compound & space group & case & functional & remark & change in charged-state formation energy at E_F = VBM, q = +1, hydrostatic ΔV/V = -1.5% [meV] & change in charged-state formation energy at E_F = VBM, q = +1, hydrostatic ΔV/V = +1.5% [meV] & ΔE_form (-2% biaxial strain, (001) plane, q = +1, E_F at VBM) [meV] & ΔE_form (+2% biaxial strain, (001) plane, q = +1, E_F at VBM) [meV] & change in defect formation energy at -1% strain under uniaxial stress along [100], charge state +1, Fermi level at the VBM [meV] & change in defect formation energy at +1% strain under uniaxial stress along [100], charge state +1, Fermi level at the VBM [meV] \\
\hline
monoclinic HfO2 & P21/c & F on O's site next to Y on Hf's site, in its lowest form at each charge & HSE06 hybrid DFT & the supercell may bias an open shell's anisotropy; not checked against measurements & 109 & -136 & 179 & -240 & 24 & -35 \\